With DFT (PBEsol), we obtain for Ca2CuAl3 (P63/mmc, hexagonal) a B0 of 63 GPa.

Calculations on a neutral Xe interstitial in Sr3P2 (P-3m1) (30-atom cell) with DFT (PBEsol) yield a largest atomic shift in the host crystal of 0.129 Å.

With rev-vdW-DF2, we obtain for Mg3Y3PdAuCu (P3) an electronic density of states near the Fermi level (within about 0.4 eV) of 0.756 states/eV per atom.

Calculations on a neutral cadmium-site vacancy (V_Cd) (site 2 of 4) in Cd2HgS3 (Cm, monoclinic) (periodic cell with 36 atoms) with DFT (PBEsol) (remark: doubtful) yield a total magnetic moment per cell of 0.482 μB and a highest spin magnetic moment among all atomic sites of 0.051 μB.